Simulation summary

At the r2SCAN level, a Ga atom (bonded to 4 O; 2.49 Å from the defect) at interstitial H (charge -1; as a hydroxyl; nearest metals Ga at 2.5 Å, Zn at 2.5 Å, In at 2.6 Å, In at 2.6 Å and Zn at 3.3 Å) in amorphous InGaZnO$_{4}$ quenched at 3 K/ps (remark: such values missed their lab check; a learned potential made the glass; it may ionize in a larger cell; metals trap two of the electrons, and in HSE06 such forms are almost never as stable as charge +1) shows a quadrupole coupling C_Q of ⁷¹Ga of -7.0 MHz and a field-gradient asymmetry η of 0.73.